Simulation summary

Q: What does r2SCAN+SOC give for Ga2 Y1 (Fd-3m)?
A: The density of states within about 0.4 eV of the Fermi level is 0.393 states/eV per atom.

Q: What does r2SCAN give for Nb1 Ni1 Pd1 (Pmmn) ((2,2) superlattice)?
A: The density is 9.986 g/cm³, the mean distance to the nearest neighbour is 2.644 Å, the lattice constant a is 3.713 Å, the lattice constant b is 8.208 Å, the lattice constant c is 5.630 Å and the mean distance from Pd to its 12 nearest neighbours is 2.753 Å.

Q: What does PBEsol give for NaSbSe2 (R-3m)?
A: The formation energy is -0.6 eV per atom.

Task: estimate the r2SCAN result for Hf1 Pd6 Ti1 (P4/mmm) ((2,2) superlattice).
Answer: formation energy -0.8 eV per atom

Q: What does PBEsol give for Ag1 Ir2 Pt1 W4 (Pmm2)?
A: The volume is 15 Å³ per atom.

Task: estimate the HISS result for L12 Ni<sub>3</sub>Mn.
Answer: net magnetic moment 1.4 μB per atom
As measured, it has a saturation moment per atom of 1.1 μB (Cu3Au type, 0 K, ordered state).

Task: estimate the HSE06 result for Ca2 Cu1 Ni3 Si2 (P3m1).
Answer: volume 17 Å³ per atom

Task: estimate the LAK result for Sr2FeRuO6 (Fm-3m) (remark: doubtful: it includes the strain energy of another functional's geometry).
Answer: formation energy -2.3 eV per atom